Simulation summary

Q: What does DFT-r2SCAN give for monoclinic CuV3O8 (copper vanadium oxide) (Cm)?
A: The avg. Bader charge (Cu) is 1.14 e, the avg. Bader charge (V) is 2.27 e and the avg. Bader charge (O) is -0.99 e.